{"compound": "BiCoSeO6", "space_group": "P-31c", "method": "r2SCAN+U", "volume [Å^3/atom]": 11.6}
{"compound": "ZrMnRh2", "space_group": "No. 225", "method": "r²SCAN", "zirconium site moment [μ_B]": -0.03, "manganese site moment [μ_B]": 4.12, "rhodium site moment [μ_B]": 0.40}
{"compound": "CaGa4Al", "space_group": "No. 191", "method": "r²SCAN", "σ_abs/V for a small spherical nanoparticle in water at λ = 400–700 nm [μm²/μm³]": 7.0, "σ_abs/V for a small spherical nanoparticle in water at λ = 700–1350 nm [μm²/μm³]": 2.5}
{"compound": "FeZrTe", "space_group": "No. 216", "method": "r²SCAN", "mean Bader charge on iron atoms [e]": -0.65, "mean Bader charge on zirconium atoms [e]": 1.39, "mean Bader charge on tellurium atoms [e]": -0.75}
{"compound": "Na2SbAsTe4", "space_group": "P2/m", "method": "r2SCAN+rVV10", "unsigned quadrupole coupling constant (QCC) of As [MHz]": 8.68, "highest ν_NQR(As) [MHz]": 4.40}
{"compound": "Zr10AlSnSb4", "space_group": "No. 97", "method": "r²SCAN", "mean atoms-in-molecules (AIM) basin volume for Zr [Å3]": 17.9, "mean atoms-in-molecules (AIM) basin volume for Al [Å3]": 19.9, "mean atoms-in-molecules (AIM) basin volume for Sn [Å3]": 28.7, "mean atoms-in-molecules (AIM) basin volume for Sb [Å3]": 30.6}
{"compound": "wadeite-type potassium tetrasilicate", "method": "r²SCAN", "B0 [GPa]": 101}
{"compound": "ordered SrCu2Ga1.5Al0.5", "space_group": "No. 115", "method": "r²SCAN", "hyperbolic spectral bandwidth Δ(ħω) [eV]": 0.00, "average interband contribution to Im(ε) in the 800–2500 nm range": 33}
{"compound": "Rb2Al2Si3O10", "space_group": "No. 43", "method": "r²SCAN", "hull distance [meV atom⁻¹]": 14, "atomisation energy per atom [eV/atom]": 6.03, "density [g/cc]": 2.97}
{"compound": "K3CdNp2O9", "space_group": "No. 164", "method": "r²SCAN", "magnitude of ms(Np) with SOC [μ_B]": 0.47}
{"compound": "V3O2F6", "space_group": "No. 2", "method": "HSE", "calculated energy gap [eV]": 2.15}
{"compound": "FeCo4Pt5", "space_group": "No. 47", "method": "r²SCAN", "total magnetic moment per atom [Bohr magnetons per atom]": 1.34}
{"compound": "C22H14O", "space_group": "No. 2", "method": "HSE", "calculated energy gap [eV]": 3.22}
{"compound": "ferrous bromide", "space_group": "No. 72", "method": "r2SCAN+U+rVV10", "me* [m0]": 18.00}
{"compound": "Mg6PtAg2", "space_group": "No. 164", "method": "r²SCAN", "unscreened plasma energy of the conduction electrons [eV]": 7.07, "minimum unscreened ħω_p over polarizations [eV]": 6.80, "energy of the lowest plasmon mode [eV]": 10.25, "plasmonic FOM (−Re ε/Im ε) at 633 nm": 1.3, "solar absorptance of an opaque sample [%]": 21, "visible light transmittance of a 10 nm film [%]": 24}
{"compound": "Ag3Zn5", "space_group": "Cmmm", "method": "r²SCAN", "unscreened plasma energy of the conduction electrons [eV]": 9.07, "minimum unscreened ħω_p over polarizations [eV]": 8.71, "energy of the lowest plasmon mode [eV]": 10.36, "plasmonic FOM (−Re ε/Im ε) at 633 nm": 1.2, "solar absorptance of an opaque sample [%]": 18, "visible light transmittance of a 10 nm film [%]": 22}
{"compound": "LiAl(PO4)F", "space_group": "No. 2", "method": "r²SCAN", "Al 3p orbital occupancy per atom": 0.7, "VBM-referenced center of mass of the occupied Al 3p partial DOS [eV]": -5.59, "P 3p orbital occupancy per atom": 1.1, "VBM-referenced center of mass of the occupied P 3p partial DOS [eV]": -5.24, "O 2p orbital occupancy per atom": 5.1, "VBM-referenced center of mass of the occupied O 2p partial DOS [eV]": -2.81}
{"compound": "AgPdCl3", "space_group": "No. 12", "method": "r2SCAN+rVV10 shifted to the HSE06 gap", "refractive index extrapolated to infinite wavelength": 2.24, "ε∞": 5.02, "refractive index at 589 nm": 2.53, "long-wavelength Δn": 0.520, "birefringence value (Δn) at λ = 589 nm": 0.843, "direct absorption edge (α = 1 μm⁻¹) [eV]": 2.19}
{"compound": "Sr3WN4", "space_group": "No. 31", "method": "r²SCAN", "me* [m0]": 1.10}
{"compound": "C5H11O6P", "space_group": "No. 2", "method": "r2SCAN+rVV10", "elastic stiffness C24 [GPa]": -1.9, "elastic stiffness C25 [GPa]": -3.7, "elastic stiffness C26 [GPa]": -0.2, "elastic stiffness C34 [GPa]": 1.1, "elastic stiffness C35 [GPa]": -0.2, "elastic stiffness C36 [GPa]": 2.3}
{"compound": "Ti2PtCuGa2", "space_group": "No. 187", "method": "r²SCAN", "L* (CIELAB colour)": 77, "CIE a*": 1, "yellowness (b*)": 5, "chroma (C*ab)": 5}
{"compound": "ZnGa2TeSe3", "space_group": "No. 1", "method": "r2SCAN+rVV10", "pressure derivative of the band gap [meV/GPa]": 66.2, "calculated dE_g/d ln V [eV]": -2.92, "calculated volume deformation potential of the minimum direct band gap [eV]": -2.92, "bulk modulus [GPa]": 44.1}
{"compound": "LaPt4Ge12", "space_group": "Im-3", "method": "r²SCAN", "electronic density of states at the Fermi level N(EF) [per eV per atom]": 0.59}
{"compound": "sodium tetrahydroxocuprate(II)", "space_group": "No. 33", "method": "r²SCAN", "formation energy [eV/atom]": -1.23}